Calculated properties

| Compound | Space group | Method | Result |
|---|---|---|---|
| CoCaAgH₆ | F-43m | SCAN0 | computed minimum direct band gap 5.878 eV |
| TaZn3 | Pm-3m | LDA | computed bandgap energy 0.0 eV |